{"compound": "amorphous SiOCN with 11% H (modelled as Si40O40N18C10H14)", "system": "reaction Si-O + NH3 → Si-NH2 + H-O of one molecule with one Si-O bond, at one 1.68 Å bond picked for a low transition state, with the attacked Si bonded to 2 O, 1 N and 1 C, and the leaving O to 2 Si at an angle of 153° to the bond", "method": "r2SCAN+rVV10", "remark": "not checked against measurements; the glass is a bond-switching model; other bonds change too", "energy of the molecule beside the bond before it reacts (relative to the free gas and the empty glass) [eV]": -0.39}
{"compound": "fluorinated silica glass (SiOF) at 7 at.% F (simulated as Si₃₆F₈O₆₈)", "system": "reaction Si-O + H2O → Si-OH + H-O of one molecule with one Si-O bond, at one 1.63 Å bond picked as typical, with the attacked Si bonded to 4 O, and the leaving O to 2 Si at an angle of 130° to the bond", "method": "PBE0-D3(BJ) on r2SCAN+rVV10 geometries", "remark": "not checked against measurements; the glass is a bond-switching model", "energy of the molecule beside the bond before it reacts (relative to the free gas and the empty glass) [eV]": 0.37}
{"compound": "hydrogenated amorphous silicon carbide (SiC:H) with 42% H (modelled as Si40C44H60)", "system": "reaction Si-CH3 + H2O → Si-OH + CH4 of one molecule with one Si-CH3 bond, at one 1.88 Å bond picked for a low transition state, with the attacked Si bonded to 2 C and 2 Si, and the leaving C to 3 H and 1 Si at angles of 108°, 109° and 114° to the bond", "method": "PBE0-D3(BJ) on r2SCAN+rVV10 geometries", "remark": "not checked against measurements; the glass is a bond-switching model", "energy of the molecule beside the bond before it reacts (relative to the free gas and the empty glass) [eV]": -0.18}
{"compound": "amorphous SiO2 with one OH group to six Si (modelled as Si36O75H6)", "system": "reaction Si-OH + H2O → Si-OH + H2O of one molecule with one Si-OH bond, at one 1.62 Å bond picked as typical, with the attacked Si bonded to 4 O, and the leaving O to 1 H and 1 Si at an angle of 118° to the bond", "method": "PBE0-D3(BJ) on r2SCAN+rVV10 geometries", "remark": "not checked against measurements; the glass is a bond-switching model", "energy of the molecule beside the bond before it reacts (relative to the free gas and the empty glass) [eV]": -0.46}
{"compound": "organosilicate glass (SiCOH) with one methyl group to each Si (modelled as Si22C22O33H66)", "system": "reaction Si-O + H2 → Si-H + H-O of one molecule with one Si-O bond, at one 1.64 Å bond picked as typical, with the attacked Si bonded to 2 O and 2 C, and the leaving O to 2 Si at an angle of 149° to the bond", "method": "PBE0-D3(BJ) on r2SCAN+rVV10 geometries", "remark": "not checked against measurements; the glass is a bond-switching model", "energy of the molecule beside the bond before it reacts (relative to the free gas and the empty glass) [eV]": 0.01}
{"compound": "borophosphosilicate glass (BPSG) with 3 B and 2 P atoms per 14 Si atoms (Si₂₈B₆P₄O₇₅ cell)", "system": "reaction B-O + H2O → B-OH + H-O of one molecule with one B-O bond, at one 1.36 Å bond picked for a low product, with the attacked B bonded to 3 O, and the leaving O to 1 B and 1 Si at an angle of 149° to the bond", "method": "PBE0-D3(BJ) on r2SCAN+rVV10 geometries", "remark": "not checked against measurements; the glass is a bond-switching model", "energy of the molecule beside the bond before it reacts (relative to the free gas and the empty glass) [eV]": -0.49}
{"compound": "carbon-bridged OSG (SiCOH) with bridging CH₂:O = 1:3 (model Si₃₂C₁₆O₄₈H₃₂)", "system": "reaction Si-C + NH3 → Si-NH2 + H-C of one molecule with one Si-C bond, at one 1.86 Å bond picked for a low transition state, with the attacked Si bonded to 2 O and 2 C, and the leaving C to 2 H and 2 Si at angles of 105°, 106° and 126° to the bond", "method": "PBE0-D3(BJ) on r2SCAN+rVV10 geometries", "remark": "not checked against measurements; the glass is a bond-switching model", "energy of the molecule beside the bond before it reacts (relative to the free gas and the empty glass) [eV]": -0.37}
{"compound": "Si-rich a-SiN:H with 13 at.% H (Si₅₂N₅₆H₁₆ model)", "system": "reaction Si-H + H2O → Si-OH + H2 of one molecule with one Si-H bond, at one 1.49 Å bond picked for a low transition state and for a low product, with the attacked Si bonded to 2 H and 2 N, and the leaving H to 1 Si", "method": "r2SCAN on r2SCAN+rVV10 geometries", "remark": "not checked against measurements; the glass is a bond-switching model", "energy of the molecule beside the bond before it reacts (relative to the free gas and the empty glass) [eV]": -0.28}
{"compound": "a-SiO₂", "system": "reaction Si-O + HCl → Si-Cl + H-O of one molecule with one Si-O bond, at one 1.63 Å bond picked for a low transition state, with the attacked Si bonded to 4 O, and the leaving O to 2 Si at an angle of 122° to the bond", "method": "r2SCAN+rVV10", "remark": "not checked against measurements; a learned potential made the glass", "energy of the molecule beside the bond before it reacts (relative to the free gas and the empty glass) [eV]": -0.47}
{"compound": "phosphosilicate glass with one P to eight Si (modelled as Si32P4O74)", "system": "reaction P-O + HCl → P-Cl + H-O of one molecule with one P-O bond, at one 1.56 Å bond picked as typical, with the attacked P bonded to 4 O, and the leaving O to 1 P and 1 Si at an angle of 144° to the bond", "method": "PBE0-D3(BJ) on r2SCAN+rVV10 geometries", "remark": "not checked against measurements; the glass is a bond-switching model", "energy of the molecule beside the bond before it reacts (relative to the free gas and the empty glass) [eV]": -0.45}
{"compound": "a-Y₂Si₂O₇", "system": "reaction Y-O + H2O → Y-OH + H-O of one molecule with one Y-O bond, at one 2.19 Å bond picked as typical, with the attacked Y bonded to 7 O, and the leaving O to 1 Si and 2 Y at angles of 108° and 141° to the bond", "method": "r2SCAN on r2SCAN+rVV10 geometries", "remark": "not checked against measurements; a learned potential made the glass; other bonds change too; the search is unsure in glasses with a metal", "energy of the molecule beside the bond before it reacts (relative to the free gas and the empty glass) [eV]": 0.53}
{"compound": "a-SiBCN containing 8 at.% H (Si₂₈B₂₄N₅₄C₈H₁₀ cell)", "system": "reaction Si-N + H2 → Si-H + H-N of one molecule with one Si-N bond, at one 1.9 Å bond picked for a low product, with the attacked Si bonded to 3 N and 1 C, and the leaving N to 1 B and 2 Si at angles of 103° and 154° to the bond", "method": "r2SCAN+rVV10", "remark": "not checked against measurements; the glass is a bond-switching model; other bonds change too; this glass's gap and easiest reactions may be those of defects", "energy of the molecule beside the bond before it reacts (relative to the free gas and the empty glass) [eV]": 1.55}
{"compound": "a-Si₂N₂O", "system": "reaction Si-N + HF → Si-F + H-N of one molecule with one Si-N bond, at one 1.75 Å bond picked as typical, with the attacked Si bonded to 4 N, and the leaving N to 3 Si at angles of 109° and 121° to the bond", "method": "r2SCAN on r2SCAN+rVV10 geometries", "remark": "not checked against measurements; a learned potential made the glass", "energy of the molecule beside the bond before it reacts (relative to the free gas and the empty glass) [eV]": -0.24}
{"compound": "organosilicate glass (SiCOH) with CH3/Si = 1/3 (Si₃₀C₁₀O₅₅H₃₀ model)", "system": "reaction Si-CH3 + H2 → Si-H + CH4 of one molecule with one Si-CH3 bond, at one 1.83 Å bond picked as typical, with the attacked Si bonded to 3 O and 1 C, and the leaving C to 3 H and 1 Si at angles of 109°, 111° and 113° to the bond", "method": "rev-vdW-DF2 on r2SCAN+rVV10 geometries", "remark": "not checked against measurements; the glass is a bond-switching model", "energy of the molecule beside the bond before it reacts (relative to the free gas and the empty glass) [eV]": -0.05}
{"compound": "a-LaAlO₃", "system": "reaction La-O + NH3 → La-NH2 + H-O of one molecule with one La-O bond, at one 2.28 Å bond picked for a low transition state, with the attacked La bonded to 6 O, and the leaving O to 3 La at angles of 103° and 114° to the bond", "method": "r2SCAN+rVV10", "remark": "not checked against measurements; a learned potential made the glass; other bonds change too; the search is unsure in glasses with a metal", "energy of the molecule beside the bond before it reacts (relative to the free gas and the empty glass) [eV]": -0.92}
{"compound": "hydrogenated amorphous silicon carbonitride (SiCN:H) with 21% H (modelled as Si46N32C26H28)", "system": "reaction Si-C + HF → Si-F + H-C of one molecule with one Si-C bond, at one 1.88 Å bond picked as typical, with the attacked Si bonded to 4 C, and the leaving C to 1 H and 3 Si at angles of 92°, 113° and 137° to the bond", "method": "rev-vdW-DF2 on r2SCAN+rVV10 geometries", "remark": "not checked against measurements; the glass is a bond-switching model; this glass's gap and easiest reactions may be those of defects", "energy of the molecule beside the bond before it reacts (relative to the free gas and the empty glass) [eV]": -0.01}
{"compound": "organosilica glass (SiCOH) with Si:CH3 = 3:2 (model composition Si₂₇C₁₈O₄₅H₅₄)", "system": "reaction Si-O + HBr → Si-Br + H-O of one molecule with one Si-O bond, at one 1.62 Å bond picked as typical, with the attacked Si bonded to 4 O, and the leaving O to 2 Si at an angle of 139° to the bond", "method": "rev-vdW-DF2 on r2SCAN+rVV10 geometries", "remark": "not checked against measurements; the glass is a bond-switching model", "energy of the molecule beside the bond before it reacts (relative to the free gas and the empty glass) [eV]": -0.37}
{"compound": "SiOₓ glass (x = 1.5, simulated as Si₄₄O₆₆)", "system": "reaction Si-O + H2O → Si-OH + H-O of one molecule with one Si-O bond, at one 1.64 Å bond picked as typical, with the attacked Si bonded to 4 O, and the leaving O to 2 Si at an angle of 124° to the bond", "method": "rev-vdW-DF2 on r2SCAN+rVV10 geometries", "remark": "not checked against measurements; the glass is a bond-switching model", "energy of the molecule beside the bond before it reacts (relative to the free gas and the empty glass) [eV]": -0.58}
{"compound": "a-GeO₂", "system": "reaction Ge-O + H2O → Ge-OH + H-O of one molecule with one Ge-O bond, at one 1.75 Å bond picked as typical, with the attacked Ge bonded to 4 O, and the leaving O to 2 Ge at an angle of 122° to the bond", "method": "PBE0-D3(BJ) on r2SCAN+rVV10 geometries", "remark": "not checked against measurements; a learned potential made the glass; other bonds change too", "energy of the molecule beside the bond before it reacts (relative to the free gas and the empty glass) [eV]": -0.41}
{"compound": "amorphous Zr2Al2O7", "system": "reaction Zr-O + H2O → Zr-OH + H-O of one molecule with one Zr-O bond, at one 2.06 Å bond picked as typical, with the attacked Zr bonded to 8 O, and the leaving O to 3 Zr at angles of 111° and 121° to the bond", "method": "r2SCAN on r2SCAN+rVV10 geometries", "remark": "not checked against measurements; a learned potential made the glass; other bonds change too; the search is unsure in glasses with a metal", "energy of the molecule beside the bond before it reacts (relative to the free gas and the empty glass) [eV]": 0.95}
{"compound": "hydrogenated amorphous silicon (a-Si:H) containing 10% hydrogen (H₁₂Si₁₀₈ supercell)", "system": "reaction Si-Si + H2 → Si-H + H-Si of one molecule with one Si-Si bond, at one 2.36 Å bond picked as typical, with the attacked Si bonded to 4 Si, and the leaving Si to 4 Si at angles of 88°, 102° and 111° to the bond", "method": "r2SCAN on r2SCAN+rVV10 geometries", "remark": "not checked against measurements; a learned potential made the glass; some cells of the glass have a lower form", "energy of the molecule beside the bond before it reacts (relative to the free gas and the empty glass) [eV]": 0.55}
{"compound": "borosilicate glass (BSG) with 4 B atoms per 15 Si atoms (Si₃₀B₈O₇₂ cell)", "system": "reaction Si-O + H2O → Si-OH + H-O of one molecule with one Si-O bond, at one 1.62 Å bond picked as typical, with the attacked Si bonded to 4 O, and the leaving O to 2 Si at an angle of 136° to the bond", "method": "rev-vdW-DF2 on r2SCAN+rVV10 geometries", "remark": "not checked against measurements; the glass is a bond-switching model", "energy of the molecule beside the bond before it reacts (relative to the free gas and the empty glass) [eV]": 0.13}
{"compound": "a-Na₂Si₂O₅", "system": "reaction Si-O + H2O → Si-OH + H-O of one molecule with one Si-O bond, at one 1.58 Å bond picked as typical, with the attacked Si bonded to 4 O, and the leaving O to 1 Si and 3 Na at angles of 92°, 108° and 132° to the bond", "method": "r2SCAN on r2SCAN+rVV10 geometries", "remark": "not checked against measurements; a learned potential made the glass; other bonds change too; the search is unsure in glasses with a metal", "energy of the molecule beside the bond before it reacts (relative to the free gas and the empty glass) [eV]": 0.32}
{"compound": "hydrogenated amorphous silicon carbonitride (a-SiCN:H, 39 at.% H, Si₃₆N₂₂C₂₈H₅₄ cell)", "system": "reaction Si-N + HBr → Si-Br + H-N of one molecule with one Si-N bond, at one 1.77 Å bond picked for a low transition state, with the attacked Si bonded to 1 H, 1 N and 2 C, and the leaving N to 1 H and 2 Si at angles of 114° and 121° to the bond", "method": "r2SCAN+rVV10", "remark": "not checked against measurements; the glass is a bond-switching model", "energy of the molecule beside the bond before it reacts (relative to the free gas and the empty glass) [eV]": -0.43}